DFT results

According to r²SCAN, a Bi contact on AlGaAs₂(001) has an interface energy of 0.698 J/m².